{"formula": "AgGaTeSe", "sg": "I212121", "xc": "perturbation theory (r2SCAN)", "ε_∞ (AMSET input)": 8.8}
{"formula": "La2ZnFeO6", "sg": "R-3", "xc": "Meep, on r2SCAN with the gap of HSE06", "extinction ratio of the wire grid at 248 nm [dB]": 34.5, "optical transmission through the wire-grid polarizer (WGP) at 248 nm [%]": 43}
{"formula": "TlCuPSe3", "sg": "No. 14", "xc": "r2SCAN+rVV10", "modulus of rigidity [GPa]": 14, "E [GPa]": 35}
{"formula": "V4Si2C", "sg": "No. 55", "case": "(010) face", "xc": "r²SCAN", "surface energy [J/m²]": 2.7}